Simulation summary

We ran HSE06 on the (010) facet of HgN2 (space group C2/m, monoclinic) (8.7 Å film) and found that its ionization potential is 4.97 eV. We ran HSE06 on a two-dimensional crystal of ScBiSb2Se6 (remark: doubtful) and found that its ionization potential is 5.74 eV. When the (110) facet of KBaSb (space group F-43m, cubic) (14.4 Å film) is calculated with MGGAC, the ionization potential is 3.25 eV. We ran HSE06 on the (010) facet of KBr2 (space group C2/m, monoclinic) (9.8 Å film) and found that its ionization potential is 6.99 eV. We ran HSE06 on the (100) facet of SrAgTaS4 (space group P21/m, monoclinic) (11.8 Å film) and found that its ionization potential is 6.62 eV. We ran HSE06 on the (11-20) facet of ZrPd2O6 (space group P-31m, trigonal) (5.1 Å film) and found that its ionization potential is 7.85 eV. We ran r2SCAN+D3(BJ) on a two-dimensional crystal of silicon phosphide (space group R-3m, rhombohedral) (1 layer) and found that its ionization potential is 6.11 eV. We ran r2SCAN+rVV10 on a sheet of W2SeTe3 (space group Pmc21) (1 layer) (remark: doubtful) and found that its ionization potential is 4.81 eV. When the (11-20) facet of InAl3Sb4 (space group R3m, rhombohedral) (4.4 Å film) is calculated with N12, the ionization potential is 4.78 eV. When the (100) facet of plutonium oxybromide (space group P4/nmm, tetragonal) (10.1 Å film) is calculated with PBEsol+U (remark: doubtful: the run may have ended in a false, metastable or unconverged electronic or spin state), the ionization potential is 3.52 eV. When the (11-20) facet of CuPt-ordered In2PAs (space group R3m, rhombohedral) (8.5 Å film) is calculated with r²SCAN, the ionization potential is 5.30 eV. When the (110) facet of La3NTeSe (space group P21/m, monoclinic) (3.8 Å film) is calculated with HSE03, the ionization potential is 2.62 eV. When the (100) facet of potassium trisulfide (space group Cmc21, orthorhombic) (10.8 Å film) is calculated with LDA, the ionization potential is 4.57 eV. When the (11-20) surface of LaAuO (space group R-3m) (6.1 Å film) is calculated with PBEsol, the ionization potential is 3.57 eV. We ran SCAN on the (110) surface of SnGe2Se2Te (space group Cmc21) (11.4 Å film) and found that its ionization potential is 4.60 eV. When the (100) facet of tetragonal cesium strontium chloride (3.9 Å film) is calculated with HSE12s, the ionization potential is 7.40 eV.